First-principles data

* TS for the homogeneous vapor-phase exchange of ligands that converts In(CH3)3 and SnCl4 into In(CH3)2Cl and Sn(CH3)Cl3, reaction path with spin multiplicity 1: ωB97X-D3(BJ) length of the In-C bond being cleaved 2.22 Å, Mayer bond order of the scissile indium–carbon bond 0.77, length of the Sn-Cl bond being cleaved 2.34 Å, Mayer bond order of the scissile tin–chlorine bond 0.84, forming In–Cl bond length 2.74 Å, Mayer bond order of the forming In-Cl bond 0.24